Simulation summary

We ran r2SCAN+rVV10//rev-vdW-DF2 on conversion of Al(CH$_{3}$CH(CH$_{2}$)CH$_{3}$)2(CH$_{2}$CHCH$_{2}$)* to Al(CH$_{3}$CH(CH$_{2}$)CH$_{3}$)2* + CH$_{2}$CHCH$_{2}$* on the Al-terminated (100) facet of NiAl (remark: the same calculation in rev-vdW-DF2 missed its lab check) and found that its transition-state energy relative to the adsorbed reactant is 0.34 eV and its transition-state energy referenced to the vapor-phase reactant is -2.91 eV.
When Sb on N's site in wurtzite AlN (P63mc) (net spin 0 μB at charge 0 and 1 μB at charge -1) is calculated with HISS (remark: this method missed its lab check), the charge-state transition level (0/-) referenced to the VBM is 6.14 eV and the charge-state transition level (0/-) under the CBM is 0.47 eV.
When the reaction CH2NH* → CH2* + NH* on Al-terminated D023-ZrAl3(110) is calculated with harmonic transition-state theory on rev-vdW-DF2 (remark: this method missed its lab check on barriers), the log10 of the forward rate coefficient in s⁻¹ at 200 °C is 3.9, the log10 of the forward rate coefficient in s⁻¹ at 300 °C is 5.6, the log10 of the forward rate coefficient in s⁻¹ at 400 °C is 6.8, the lg(k$_{rev}$/s⁻¹) at 300 °C, site-normalised, unit coverages is -6.8 and the log10 of the reaction probability per gas-surface collision at 300 °C is 0.0.
When Al on Ga's site next to interstitial N in wurtzite GaN (P63mc) (charge +3) is calculated with DFT-r2SCAN (remark: such values missed their lab check, which had only other elements), the initial-state contribution to the Ga 2p XPS binding-energy shift from the pristine crystal, averaged over 3 atoms 3.2 Å from the defect centre is 0.97 eV, the initial-state contribution to the Ga 2p XPS binding-energy shift from the pristine crystal, averaged over 3 atoms 3.4 Å from the defect centre is 1.14 eV and the initial-state contribution to the Ga 2p XPS binding-energy shift from the pristine crystal, averaged over 3 atoms 3.5 Å from the defect centre is 1.98 eV.
When In on Zn's site next to a vacancy of Zn in wurtzite ZnO (P63mc) (in its lowest form at each charge) is calculated with DFT-r2SCAN (remark: not checked against measurements), the relaxation volume for q = -1, E$_{F}$ at the VBM is 3.1 Å3, the relaxation volume in charge state -1 with the Fermi level at the conduction band minimum is 1.5 Å3, the slope of defect formation energy vs. (001) biaxial tensile strain, charge state -1, Fermi level at VBM is -130 meV/% and the strain sensitivity of the charged-state formation energy at the VBM, q = -1, uniaxial tensile stress along [100], signed per unit tensile strain is -34 meV/%.
When InGaZnO$_{4}$ in the R3m structure with 11.1% V occupancy of the Zn positions (dopant density 1.4×10²¹ cm⁻³) (crystal with Ga and Zn in separate layers, periodic array of neutral dopants, at the undoped r2SCAN lattice, no spin-orbit coupling) is calculated with HSE06 on r2SCAN geometries (remark: not checked against measurements), the Fermi energy above the conduction band edge for jellium doping of the pure host to the same electron density is 1.374 eV.
We ran r2SCAN+rVV10 on the reaction SiH3* → SiH2* + H* (further dissociation; following SiH4 → SiH3* + H*; the grafted Si is bonded to three Ta of the surface) on adsorbate-free Ta(110) (1.23 nm² cell) (remark: not checked against measurements) and found that its reaction energy (ΔE$_{rxn}$) is -0.59 eV and its E$_{rxn}$ to the product, at the best site located is -1.08 eV.
We ran r2SCAN+rVV10 on Li-Ti co-doped wurtzite GaN with 2.08% Li and 4.17% Ti on the cation sites (stress-free, one quasi-random Ga45Ti2LiN48 cell, uniform polarization reversal through the layered hexagonal structure) (remark: not checked against measurements) and found that its switching barrier E$_{b}$ is 418.9 meV per formula unit, its energy difference between the reversed and initial states at fixed dopant positions is -0.6 meV per formula unit and its P$_{s}$ = ΔP/2 along the c axis is 133.1 μC/cm².
We ran transition-state theory with Eckart tunneling on ωB97M-V//ωB97X-D3(BJ) on the abstraction reaction Ni(TMEDA)Cl$_{2}$ + Cl -> Ni(CH$_{3}$N(CH$_{3}$)CH$_{2}$CHN(CH$_{3}$)CH$_{3}$)Cl$_{2}$ + HCl (gas phase) (tmeda: tetramethylethylenediamine) (remark: not checked against measurements; spin-contaminated; part of the path wasn't followed, so the barrier may be higher; overstated, as the saddle lies below the reactants) and found that its log10 of the bimolecular rate constant in cm³/(molecule·s) at 100 °C (high-pressure limit) is -9.4, its log10 of the bimolecular rate constant in cm³/(molecule·s) at 200 °C (high-pressure limit) is -9.5, its log10 of the bimolecular rate constant in cm³/(molecule·s) at 300 °C (high-pressure limit) is -9.8 and its log10 of the bimolecular rate constant in cm³/(molecule·s) at 400 °C (high-pressure limit) is -10.0.
We ran DFT-r2SCAN on an O atom (bonded to 1 In and 3 Zn; 3.05 Å from the defect) at an O vacancy (charge 0; the missing O was bonded to 3 In and 1 Zn; nearest metals In at 2.2 Å, In at 2.3 Å, Zn at 2.4 Å, Zn at 3.2 Å and Zn at 3.2 Å) in amorphous In-Ga-Zn oxide (In:Ga:Zn = 2:1:3) (remark: not checked against measurements; a learned potential made the glass; it may ionize in a larger cell; includes a lasting rearrangement of the glass; with the core hole its sign may differ) and found that its initial-state chemical shift of the O 1s binding energy from its mean in the defect-free film is 0.36 eV and its O 1s binding energy shift in the initial-state approximation, relative to the same atom without the defect is 0.21 eV.
We ran r2SCAN+rVV10//rev-vdW-DF2 on SiCl$_{2}$OC(CH$_{3}$)(CHC(CH$_{3}$)(O))(a) → acac(a) + SiCl$_{2}$(a) on CoSi$_{2}$ (110) with Co/Si termination (acac: acetylacetonate) (remark: not checked against measurements) and found that its reaction energy for separately adsorbed reactants and products is 0.28 eV.
When one impact of a neutral 50 eV Ar atom on hydroxylated monoclinic HfO2(-111), with 2.3 terminal OH, 2.3 bridging OH and 2.3 H2O per nm² (incident along the normal, aimed at a point 0.1 Å from the highest Hf atom, on a line that passes 1.78 Å from O 1.0 Å below the top and 0.10 Å from Hf 2.1 Å below the top, slab at 0 K) is calculated with PBEsol on r2SCAN geometries (remark: not checked against measurements; the pseudopotentials make the closest collision's repulsion too high; one trajectory, not a mean; too near zero to tell its sign), the permanent energy change of the relaxed substrate and any sputtered or scattered species at rest, referenced to the unbombarded substrate and free projectile is 0.08 eV.